| formula | system | functional | remark | result |
|---|---|---|---|---|
| Hf0.5Zr0.5O2 with the monoclinic P21/c structure, Sr acceptors on 3.12% of the cation sublattice, O-site vacancies (1.56%) providing charge compensation | cell and ions relaxed to zero stress, single Zr16Hf15SrO63 SQS cell | r²SCAN | - | mean static k value at fixed strain 19.1; minimum principal static dielectric constant (clamped, constant strain) 15.9; middle eigenvalue of the static dielectric tensor at fixed strain 20.0; greatest principal value of the static relative permittivity tensor at zero strain change 21.3 |
| P42/nmc tetragonal ZrO2 containing 6.25% lutetium and 6.25% tantalum on the metal sites | cell and ions relaxed to zero stress, single Zr28Lu2Ta2O64 SQS cell | HSE06 | the same calculation in r2SCAN+rVV10 missed its lab check | mean static k value at fixed strain 53.5; minimum principal static dielectric constant (clamped, constant strain) 20.0; middle eigenvalue of the static dielectric tensor at fixed strain 63.0; greatest principal value of the static relative permittivity tensor at zero strain change 77.4 |
| Hf0.5Zr0.5O2 with the monoclinic P21/c structure, Y acceptors on 18.8% of the cation sublattice, O-site vacancies (4.69%) providing charge compensation | cell and ions relaxed to zero stress, single Hf13Zr13Y6O61 SQS cell | r2SCAN+rVV10 | - | mean static k value at fixed strain 17.6; minimum principal static dielectric constant (clamped, constant strain) 15.6; middle eigenvalue of the static dielectric tensor at fixed strain 18.1; greatest principal value of the static relative permittivity tensor at zero strain change 19.1 |
| t-Hf0.75Zr0.25O2:Ga (P42/nmc) with 6.25% Ga on the cation sublattice and 1.56% charge-compensating V_O on the O sublattice | cell and ions relaxed to zero stress, single Hf23Zr7Ga2O63 SQS cell | r²SCAN | the same calculation in r2SCAN+rVV10 missed its lab check; the tetragonal cell is distorted, and is tetragonal only on average; the cell is held, and may deform if free; functionals disagree widely; the atoms moved further after the cell was relaxed, which leaves some stress | mean static k value at fixed strain 29.8; minimum principal static dielectric constant (clamped, constant strain) 19.5; middle eigenvalue of the static dielectric tensor at fixed strain 30.8; greatest principal value of the static relative permittivity tensor at zero strain change 39.1 |
| polar orthorhombic (Pca21) Hf0.5Zr0.5O2 with Al on 12.5% of the cation sites, Si on 6.25% of the cation sites and compensating vacancies on 3.12% of the O sites | stress-free, one quasi-random Hf13Zr13Al4Si2O62 cell | HSE06 | the polar phase is strongly distorted | mean static k value at fixed strain 23.9; static relative permittivity ε_r along the long axis a at constant strain 19.9; constant-strain static dielectric constant, b-axis component 25.0; clamped static relative permittivity along the polar axis c 26.9 |
| Y-doped m-ZrO2 (space group P21/c), 6.25 cat.% Y, with 1.56% compensating and 1.56% uncompensated vacancies on the O sites | cell and ions relaxed to zero stress, single Zr30Y2O62 SQS cell | HSE06 | not checked against measurements | mean static k value at fixed strain 19.0; tr(ε_∞)/3 4.59; minimum principal static dielectric constant (clamped, constant strain) 16.5; middle eigenvalue of the static dielectric tensor at fixed strain 19.3; greatest principal value of the static relative permittivity tensor at zero strain change 21.2 |
| tetragonal (P42/nmc) ZrO2 with S on 3.12% of the anion sites | fully relaxed Zr32O62S2 supercell | HSE06 | the same calculation in r2SCAN+rVV10 missed its lab check; the tetragonal cell is distorted, and is tetragonal only on average; functionals disagree widely | mean static k value at fixed strain 32.7; minimum principal static dielectric constant (clamped, constant strain) 20.2; middle eigenvalue of the static dielectric tensor at fixed strain 37.5; greatest principal value of the static relative permittivity tensor at zero strain change 40.4 |
| m-phase Hf0.5Zr0.5O2 (P21/c) containing lanthanum at 6.25% and phosphorus at 6.25% of all cations | cell and ions relaxed to zero stress, single Hf14Zr14La2P2O64 SQS cell | HSE06 | - | mean static k value at fixed strain 18.7; minimum principal static dielectric constant (clamped, constant strain) 16.3; middle eigenvalue of the static dielectric tensor at fixed strain 18.6; greatest principal value of the static relative permittivity tensor at zero strain change 21.2 |
| tetragonal Hf0.5Zr0.5O2 in P42/nmc with Al at 6.25% and Si at 3.12% of the cation sites and O vacancies at 1.56% of the O sites for charge neutrality | cell and ions relaxed to zero stress, single Zr15Hf14Al2SiO63 SQS cell | r2SCAN+rVV10 | this method missed its lab check; the tetragonal cell is distorted, and is tetragonal only on average | mean static k value at fixed strain 30.6; minimum principal static dielectric constant (clamped, constant strain) 19.3; middle eigenvalue of the static dielectric tensor at fixed strain 33.5; greatest principal value of the static relative permittivity tensor at zero strain change 38.9 |
| Al,Ti-codoped polar orthorhombic (Pca2_1) Hf0.5Zr0.5O2 with Al on 12.5% and Ti on 6.25% of the cation sites and compensating vacancies on 3.12% of the O sites | cell and ions relaxed to zero stress, single Hf13Zr13Al4Ti2O62 SQS cell | LDA | a more distorted form of the stress-free polar phase is lower | mean static k value at fixed strain 24.8; static relative permittivity ε_r along the long axis a at constant strain 20.5; constant-strain static dielectric constant, b-axis component 26.9; clamped static relative permittivity along the polar axis c 27.1 |
| m-phase ZrO2 (P21/c) containing yttrium at 6.25% and tantalum at 6.25% of all cations | cell and ions relaxed to zero stress, single Zr28Y2Ta2O64 SQS cell | GGA-PBEsol | - | mean static k value at fixed strain 21.0; minimum principal static dielectric constant (clamped, constant strain) 17.0; middle eigenvalue of the static dielectric tensor at fixed strain 22.0; greatest principal value of the static relative permittivity tensor at zero strain change 23.9 |
| tetragonal (P42/nmc) HfO2 with Zr on 75% of the cation sites, with the dopants filling adjacent cation planes in turn, normal to the polar phase's a axis | stress-free, Zr24Hf8O64 cell | HSE06 | the same calculation in r2SCAN+rVV10 missed its lab check; functionals disagree widely | mean static k value at fixed strain 59.3; minimum principal static dielectric constant (clamped, constant strain) 18.0; middle eigenvalue of the static dielectric tensor at fixed strain 80.0; greatest principal value of the static relative permittivity tensor at zero strain change 80.0 |
| monoclinic (P21/c) ZrO2 with Y on 6.25% of the cation sites, Ce on 3.12% of the cation sites and compensating vacancies on 1.56% of the O sites | stress-free, one quasi-random Zr29Y2CeO63 cell | GGA-PBEsol | - | mean static k value at fixed strain 21.1; minimum principal static dielectric constant (clamped, constant strain) 17.9; middle eigenvalue of the static dielectric tensor at fixed strain 21.9; greatest principal value of the static relative permittivity tensor at zero strain change 23.5 |
| polar orthorhombic (Pca21) HfO2 with uncompensated vacancies on 1.56% of the O sites | (001) film at -2% biaxial strain, Hf32O63 cell | r2SCAN+rVV10 | not checked against measurements | mean static k value at fixed strain 19.7; out-of-plane static dielectric constant at fixed strain 20.7; tr(ε_∞)/3 4.90; static relative permittivity ε_r along the long axis a at constant strain 17.6; constant-strain static dielectric constant, b-axis component 20.8; clamped static relative permittivity along the polar axis c 20.7 |
| NaCl-type MgO | film orientation: (001), biaxial strain: -1%, space group: I4/mmm, axes: pseudocubic with a ≤ b, single domain, fixed strain, 0 K | GGA-PBEsol | not checked against measurements; r2SCAN+rVV10 misses the rise in permittivity seen in real (Be,Mg)O films | average total (electronic + ionic) dielectric constant 9.79; static ε_r perpendicular to the film surface 11.2; total (electronic + ionic) dielectric constant along a 9.08; b-axis static k value 9.08; c-axis static dielectric constant 11.2 |
| t-Hf0.5Zr0.5O2:Ga (P42/nmc) with 6.25% Ga on the cation sublattice and 1.56% charge-compensating V_O on the O sublattice | in-plane lattice fixed to the polar phase's (001) plane at 0% biaxial strain, most stable orientation of this phase, one Hf15Zr15Ga2O63 special quasirandom structure | r²SCAN | the same calculation in r2SCAN+rVV10 missed its lab check; the tetragonal cell is distorted, and is tetragonal only on average | mean static k value at fixed strain 42.9; static κ normal to the film at fixed strain, in-plane fourfold axis 60.9; minimum principal static dielectric constant (clamped, constant strain) 18.8; middle eigenvalue of the static dielectric tensor at fixed strain 47.9; greatest principal value of the static relative permittivity tensor at zero strain change 62.1 |
| ZrO2 with the monoclinic P21/c structure, Mg acceptors on 6.25% of the cation sublattice, O-site vacancies (3.12%) providing charge compensation | in-plane lattice fixed to the polar phase's (111) plane at +2% biaxial strain, most stable orientation of this phase, one Zr30Mg2O62 special quasirandom structure | r2SCAN+rVV10 | not checked against measurements | mean static k value at fixed strain 20.9; clamped static out-of-plane κ for a long axis about 55° and a 2-fold axis about 55° to the film normal, the normal lying in the obtuse angle 20.4; tr(ε_∞)/3 4.87; minimum principal static dielectric constant (clamped, constant strain) 18.2; middle eigenvalue of the static dielectric tensor at fixed strain 21.3; greatest principal value of the static relative permittivity tensor at zero strain change 23.3 |
| t-Hf0.5Zr0.5O2:Er (P42/nmc) with 6.25% Er on the cation sublattice and 1.56% charge-compensating V_O on the O sublattice | in-plane lattice fixed to the polar phase's (111) plane at 0% biaxial strain, most stable orientation of this phase, one Hf15Zr15Er2O63 special quasirandom structure | r2SCAN+rVV10 | this method missed its lab check | mean static k value at fixed strain 45.0; static permittivity normal to the film at fixed strain, with its fourfold axis at about 55° to the film's normal 45.3; minimum principal static dielectric constant (clamped, constant strain) 20.2; middle eigenvalue of the static dielectric tensor at fixed strain 52.4; greatest principal value of the static relative permittivity tensor at zero strain change 62.5 |
| germanium-doped tetragonal Hf0.5Zr0.5O2 (P42/nmc) with 3.12% of cation sites taken by Ge and 1.56% of O sites empty without charge compensation | cell and ions relaxed to zero stress, single Zr16Hf15GeO63 SQS cell | LDA | the same calculation in r2SCAN+rVV10 missed its lab check; functionals disagree widely | mean static k value at fixed strain 42.2; minimum principal static dielectric constant (clamped, constant strain) 21.1; middle eigenvalue of the static dielectric tensor at fixed strain 49.7; greatest principal value of the static relative permittivity tensor at zero strain change 55.6 |
| B1 MgO with 4 substitutional Be on the Mg sublattice per 16-formula-unit supercell | one quasi-random cell, (111) film at +1% biaxial strain, space group P1, pseudocubic axes a ≤ b ≤ c, single domain at 0 K and fixed strain | r2SCAN+rVV10 with PBEsol's Born charges and ε∞ | this method missed its lab check; for one orientation of the dopants; r2SCAN+rVV10 misses the rise in permittivity seen in real (Be,Mg)O films | average total (electronic + ionic) dielectric constant 9.84; static ε_r perpendicular to the film surface 9.31; total (electronic + ionic) dielectric constant along a 9.46; b-axis static k value 9.89; c-axis static dielectric constant 10.2 |
| t-Hf0.5Zr0.5O2:Sr (P42/nmc) with 3.12% Sr on the cation sublattice and 1.56% charge-compensating V_O on the O sublattice | in-plane lattice fixed to the polar phase's (111) plane at -2% biaxial strain, most stable orientation of this phase, one Zr16Hf15SrO63 special quasirandom structure | r2SCAN+rVV10 | this method missed its lab check; the tetragonal cell is distorted, and is tetragonal only on average | mean static k value at fixed strain 28.3; static permittivity normal to the film at fixed strain, with its fourfold axis at about 55° to the film's normal 29.5; minimum principal static dielectric constant (clamped, constant strain) 23.3; middle eigenvalue of the static dielectric tensor at fixed strain 29.5; greatest principal value of the static relative permittivity tensor at zero strain change 32.2 |
| Hf0.5Zr0.5O2 (Pca2₁) | (001) thin film under -3% biaxial strain, one quasirandom Hf16Zr16O64 supercell | LDA | not checked against measurements | mean static k value at fixed strain 21.0; out-of-plane static dielectric constant at fixed strain 22.3; tr(ε_∞)/3 5.36; static relative permittivity ε_r along the long axis a at constant strain 18.4; constant-strain static dielectric constant, b-axis component 22.2; clamped static relative permittivity along the polar axis c 22.3 |
| tetragonal (P42/nmc) ZrO2 with Ga on 6.25% of the cation sites and compensating vacancies on 1.56% of the O sites | clamped to the polar phase's (001) plane at -3% biaxial strain, in its own lowest orientation, one quasi-random Zr30Ga2O63 cell | r²SCAN | the same calculation in r2SCAN+rVV10 missed its lab check | mean static k value at fixed strain 39.6; out-of-plane static permittivity at constant strain, with the four-fold axis perpendicular to the film 18.3; minimum principal static dielectric constant (clamped, constant strain) 18.2; middle eigenvalue of the static dielectric tensor at fixed strain 43.3; greatest principal value of the static relative permittivity tensor at zero strain change 57.3 |
| monoclinic (P21/c) Hf0.5Zr0.5O2 with In on 12.5% of the cation sites and Nb on 12.5% of the cation sites | stress-free, one quasi-random Hf12Zr12In4Nb4O64 cell | LDA | - | mean static k value at fixed strain 19.9; minimum principal static dielectric constant (clamped, constant strain) 16.0; middle eigenvalue of the static dielectric tensor at fixed strain 21.2; greatest principal value of the static relative permittivity tensor at zero strain change 22.6 |